In2PbBr2I2 (C2/m)
functional: DFT (r2SCAN)
harmonic mean of the directional hole effective masses: 0.639 m₀
Voigt–Reuss–Hill shear modulus: 5.52 GPa
VRH-averaged elastic modulus E: 14.72 GPa
Poisson's ratio (Voigt–Reuss–Hill average): 0.334
longitudinal wave velocity of the polycrystalline aggregate: 2.070 km/s

LaTa2Ge2 (I4/mmm)
functional: DFT (r2SCAN)
product of resistivity and electron mean free path along the c direction: 59.20 10⁻¹⁶ Ω m²

Ti₄MoCu₃ (P4/mmm, #123)
functional: SevenNet-l3i5 (machine-learned potential)
lowest ω_opt(Γ) (< 0 if imaginary): 73.92 cm⁻¹

ZnCdSe₂ (P4/mmm, #123)
functional: BEEF-vdW
formation energy: -0.41 eV/atom

WPt₅ (R32, #155)
functional: EAM (force field)
lowest ω_opt(Γ) (< 0 if imaginary): 49.35 cm⁻¹

Na₂GeMoN₄ (I-4, #82)
functional: DFT (PBEsol)
volume: 14.2 A^3/atom

BaBi (P-6m2, #187)
functional: SG4
Voigt–Reuss–Hill shear modulus: 13.25 GPa
VRH-averaged elastic modulus E: 34.38 GPa
c11: 44.11 GPa
c12: 28.00 GPa
c13: 13.88 GPa
c33: 54.83 GPa

Sn₃Se₂I₂ (C2/m, #12), on the lattice of Sn3S2I2
functional: r2SCAN+rVV10
average nearest-neighbor distance: 2.899 Å
average nearest-neighbor distance at the 5-coordinate Se site: 2.886 Å